First-principles data

Q: What does r²SCAN on HSE06 geometries give for the point defect V_{Mg} in magnesium oxide (MgO) (charge +2, spin 2, about D4h symmetry, nucleus: Mg with 6 O at 2.06 to 2.11 Å, 4.74 Å from the atom with the most spin, mean of 2 alike) (remark: HSE06, which gave the structure, may spread the hole too far)?
A: The e²qQ/h for ²⁵Mg is -1.52 MHz and the Voronoi spin population of the atom is 0.003 electrons.